DFT results

a C adatom dangling bond above a second-layer C, backed by three Si, near the SiO$_2$/4H-SiC interface on the polar faces (0.5 Å into the amorphous SiO2 from interface 1, the Si face, (0001), of 4H-SiC against SiO2, total charge +1, reaction: among the atoms of C-H + H on an anion, a step that breaks C-H and C-H and forms C-C, Si-C and H-H) was studied in HISS (remark: one path at one site in one model; a more direct path may be much lower; more than one step, with one saddle converged; the same calculation in HSE06 missed its lab check), where its saddle-point energy relative to the isolated neutral dangling bond, a gas-phase H$_2$ molecule and a hole at the top of the 4H-SiC valence band equals -1.76 eV.